Calculated properties

crystal, space group, theory, remark, magnetic moment [μB/atom]
Fe11O12, "P-1, #2", r2SCAN+U+rVV10, -, 0.00
monoclinic K2TeBr6, "P2_1/c, #14", r2SCAN+rVV10, -, 0.00
Li5Fe3Ti2O10, "P1, #1", r²SCAN, -, 0.00
InGaSeS2, "R3m, #160", r2SCAN+rVV10, -, 0.00
Ba2Sn2Bi, "Cmmm, #65", r²SCAN, -, 0.00
Zr4CuGa, "I422, #97", r²SCAN, -, 0.00
M-ErTaO4, -, r²SCAN, 4f moments left out, 0.00
CsBiO2, "C2/c, #15", r2SCAN+rVV10, -, 0.00
Mn2V3O8, C2/m, r²SCAN, -, 0.00
RhGeO2, R-3m, r²SCAN, -, 0.00
SrTeO4, "I4_1/a, #88", r²SCAN, -, 0.00
X2 phase Y2SiO5, -, PBE0, -, 0.00
Mn2FeSn3, "Cmmm, #65", r²SCAN, -, 0.00
SrAg10Al2, Fmmm, r²SCAN, -, 0.00
CsHS2O7, "P-1, #2", r2SCAN+rVV10, -, 0.00
Mg5Te4Se, P3m1, r2SCAN+rVV10, -, 0.00